Within PBE0-D3(BJ)/SMD//B3LYP-D4 with no outer waters, the aqueous half-reaction [WF5(OH)] + H⁺ + e⁻ ⇌ [WF5(H2O)] (remark: the same calculation in ωB97M-V/SMD missed its lab check; the method's mean absolute error on like measurements is 0.38 V) is found to have a standard electrode potential relative to the standard hydrogen electrode (SHE) of 0.02 V.